Calculated properties

Task: estimate the r2SCAN on HSE06 geometries result for the (Lu_Hf–W_Hf) defect complex in monoclinic hafnia (charge -1, spin 1, about C1 symmetry, nucleus: Hf with 7 O at 2.00 to 2.28 Å, 3.39 Å from the atom with the most spin) (remark: hardly checked against measurements for such a metal; the isotropic part lacks core polarization).
Answer: ¹⁷⁷Hf isotropic hyperfine parameter a_iso 3.40 MHz and ¹⁷⁷Hf dipolar HFC A_dip (A∥ = A_iso + 2A_dip) 0.38 MHz

Task: estimate the DD-PBE0 on HSE06 geometries result for the (Al_Hf–Ta_Hf) defect complex in HZO (Pc, monoclinic) (polar orthorhombic phase, Hf and Zr in alternate (001) planes, charge -1, spin 1/2, about C1 symmetry, nucleus: Hf with 7 O at 2.04 to 2.26 Å, 3.78 Å from the atom with the most spin) (remark: hardly checked against measurements for such a metal; the isotropic part lacks core polarization).
Answer: ¹⁷⁷Hf isotropic hyperfine parameter a_iso 2.39 MHz and ¹⁷⁷Hf dipolar HFC A_dip (A∥ = A_iso + 2A_dip) 0.41 MHz

Task: estimate the DD-PBE0 on HSE06 geometries result for the (Al_Si–B_Si) defect complex in zircon-type hafnium silicate (charge -1, spin 1/2, about Cs symmetry, nucleus: Hf with 8 O at 2.07 to 2.31 Å, 2.31 Å from the atom with the most spin) (remark: the isotropic part lacks core polarization).
Answer: ¹⁷⁷Hf isotropic hyperfine parameter a_iso -11.4 MHz and ¹⁷⁷Hf dipolar HFC A_dip (A∥ = A_iso + 2A_dip) -0.68 MHz